Computed values

| formula | system | theory | remark | total electron-impact ionization cross section at 12 eV [Å²] | total electron-impact ionization cross section at 15 eV [Å²] | total electron-impact ionization cross section at 20 eV [Å²] | total electron-impact ionization cross section at 30 eV [Å²] | total electron-impact ionization cross section at 50 eV [Å²] | total electron-impact ionization cross section at 70 eV [Å²] |
|---|---|---|---|---|---|---|---|---|---|
| gaseous SiMe3(O2CH) | name: (formato)trimethylsilane | binary-encounter-Bethe (BEB) theory on Hartree-Fock orbitals with an ωB97M-V threshold | not checked against measurements | 0.162 | 1.06 | 4.32 | 9.58 | 14.3 | 15.5 |
| gaseous WF2Cl4 | name: tetrachlorodifluorotungsten | binary-encounter-Bethe (BEB) theory on Hartree-Fock orbitals with an ωB97M-V threshold | not checked against measurements; Hartree-Fock's electronic state may differ from DFT's | 0.0496 | 0.994 | 4.32 | 9.82 | 14.8 | 16.2 |
| gaseous CoBr3 | name: cobalt tribromide | binary-encounter-Bethe (BEB) theory on Hartree-Fock orbitals with an ωB97M-V threshold | not checked against measurements; Hartree-Fock's electronic state may differ from DFT's | 0.173 | 2.23 | 5.85 | 10.1 | 13.2 | 13.6 |
| gaseous GeOCl2 | name: dichlorooxogermanium | binary-encounter-Bethe (BEB) theory on Hartree-Fock orbitals with an ωB97M-V threshold | not checked against measurements | 0.0987 | 0.722 | 2.99 | 6.28 | 9.09 | 9.77 |
| gaseous SiMe2(OH)2 | name: dihydroxydimethylsilane | binary-encounter-Bethe (BEB) theory on Hartree-Fock orbitals with an ωB97M-V threshold | not checked against measurements | 0.164 | 0.750 | 3.22 | 7.17 | 10.7 | 11.7 |
| gaseous GeH2(OH)2 | name: dihydroxygermane | binary-encounter-Bethe (BEB) theory on Hartree-Fock orbitals with an ωB97M-V threshold | not checked against measurements | 0.0620 | 0.522 | 1.95 | 4.31 | 6.40 | 7.02 |
| gaseous InCl3(AsH3) | name: (arsine)trichloroindium | binary-encounter-Bethe (BEB) theory on Hartree-Fock orbitals with an ωB97M-V threshold | not checked against measurements | 0.137 | 2.26 | 6.58 | 12.1 | 16.5 | 17.2 |
| gaseous SnCl4(SMe2) | name: tetrachloro(dimethyl sulfide)tin | binary-encounter-Bethe (BEB) theory on Hartree-Fock orbitals with an ωB97M-V threshold | not checked against measurements | 0.323 | 2.70 | 8.45 | 16.4 | 22.9 | 24.0 |
| gaseous CFCl | name: chlorofluoromethylene | binary-encounter-Bethe (BEB) theory on Hartree-Fock orbitals with an ωB97M-V threshold | not checked against measurements | 0.0962 | 0.516 | 1.53 | 3.26 | 4.92 | 5.43 |
| gaseous TiCl4(OMe2) | name: tetrachloro(dimethyl ether)titanium | binary-encounter-Bethe (BEB) theory on Hartree-Fock orbitals with an ωB97M-V threshold | not checked against measurements; Hartree-Fock's electronic state may differ from DFT's | 0.306 | 2.09 | 7.11 | 14.2 | 20.3 | 21.7 |
| gaseous AsFCl2 | name: dichlorofluoroarsine | binary-encounter-Bethe (BEB) theory on Hartree-Fock orbitals with an ωB97M-V threshold | not checked against measurements | 0.0881 | 0.900 | 3.07 | 6.29 | 9.08 | 9.75 |
| gaseous OiPr | name: isopropoxyl radical | binary-encounter-Bethe (BEB) theory on Hartree-Fock orbitals with an ωB97M-V threshold | not checked against measurements | 0.0959 | 0.484 | 2.23 | 5.22 | 8.02 | 8.82 |